At the ωB97M-V without VV10//ωB97X-D3(BJ) level, gaseous SiMe2(NEtMe) (name: (ethylmethylamido)dimethylsilicon) shows a net dipole moment of 1.05 D.
At the ωB97M-V without VV10//ωB97X-D3(BJ) level, gaseous SiCl2(NH2) (name: amidodichlorosilicon) shows a net dipole moment of 2.63 D.
At the scalar-relativistic r2SCAN level, an isolated pair of neutral O and Ir atoms (lowest electronic state found, positive if the Ir end is positive) shows a dipole moment μ at an interatomic distance of 1.1 Å of -2.11 D, a dipole moment μ at an interatomic distance of 1.2 Å of -1.21 D, a dipole moment μ at an interatomic distance of 1.3 Å of -0.32 D, a dipole moment μ at an interatomic distance of 1.4 Å of 0.46 D and a dipole moment μ at an interatomic distance of 1.5 Å of 1.14 D.
According to ωB97X-D3(BJ), gaseous In(CH2)(CH3)2 has a net dipole moment of 0.05 D.
According to ωB97M-V without VV10//ωB97X-D3(BJ), gaseous B(SiH3)3 (name: tris(silyl)borane) has a net dipole moment of 0.11 D.
At the scalar-relativistic r2SCAN level, an isolated pair of neutral Ar and Lu atoms (lowest electronic state found, positive if the Lu end is positive) shows a dipole moment μ at an interatomic distance of 0.7 Å of -1.40 D, a dipole moment μ at an interatomic distance of 0.8 Å of -0.51 D, a dipole moment μ at an interatomic distance of 0.9 Å of 0.37 D, a dipole moment μ at an interatomic distance of 1 Å of 0.15 D, a dipole moment μ at an interatomic distance of 1.1 Å of -1.06 D and a dipole moment μ at an interatomic distance of 1.2 Å of -0.26 D.
According to scalar-relativistic r2SCAN, the V–Ge pair (neutral atoms, isolated) (lowest-energy state found, μ > 0 for Ge(δ+) polarity) has a dipole moment μ at an interatomic distance of 0.6 Å of -3.83 D, a dipole moment μ at an interatomic distance of 0.7 Å of -4.31 D, a dipole moment μ at an interatomic distance of 0.8 Å of -4.45 D, a dipole moment μ at an interatomic distance of 0.9 Å of -5.09 D, a dipole moment μ at an interatomic distance of 1 Å of -4.49 D and a dipole moment μ at an interatomic distance of 1.1 Å of -1.35 D.
At the ωB97X-D3(BJ) level, gaseous PtH(CH3)Cl2(CO) (remark: a species has a lower, rearranged form) shows a net dipole moment of 1.20 D.